First-principles data

4H hexagonal PrAlO3, stress-free, space group P31c by r²SCAN+rVV10 (remark: not checked against measurements; the 4H hexagonal cell's phonons weren't tested) → mean bond length of Pr 2.622 Å, effective coordination number of Pr 10.1, mean bond length of Al 1.883 Å, effective coordination number of Al 5.9